Calculated properties

Ag2HgSnSe2Te2 (space group Fmm2), Bi substituting for Hg, 1 in 4 by mBEEF (remark: doubtful: it includes the strain energy of another functional's geometry) => substitution energy 0.61 eV
Mg3Cd3S4Te2 (space group P3m1), I-on-Te substitution (I_Te) (next to 1 Cd and 3 Mg), 1 in 8 by GGA-PBEsol (remark: doubtful) => substitution energy 0.20 eV